Computed values

rev-vdW-DF2 run on the reaction SiFN(CH3)2* → N(CH3)2* + SiF* on Si-terminated CoSi2(111) finished: stretched N-Si bond length in the TS geometry (bond breaking) = 2.46 angstrom, magnitude of the TS imaginary frequency with the slab atoms held fixed = 81 1/cm, net charge on the adsorbate at the saddle point (Bader partitioning) = -0.44 e, E_ZPE(TS) − E_ZPE(IS) = -0.04 eV
rev-vdW-DF2 run on SiF₃N(CH₃)₂* dissociation to N(CH₃)₂* + SiF₃* on Si-terminated MoSi₂(112) (tetragonal phase) finished: stretched N-Si bond length in the TS geometry (bond breaking) = 1.92 angstrom, magnitude of the TS imaginary frequency with the slab atoms held fixed = 72 1/cm, net charge on the adsorbate at the saddle point (Bader partitioning) = -0.40 e, E_ZPE(TS) − E_ZPE(IS) = -0.01 eV